| Formula | System | Method | Remark | Energy difference between the substitutional Pd–vacancy pair on Ir sites and the most stable state of Pd there [eV] |
|---|---|---|---|---|
| diffusion of Pd along the coincidence interface between Ir(111) and Ti-terminated TiN(111) | matched at 16:13 surface cells, rotated by 13.9°, TiN strained by 0.8% and 0.8% | RPBE | the same calculation in r2SCAN missed its lab check; an idealized interface; metastable, as the host can rebuild around the defect | 1.14 |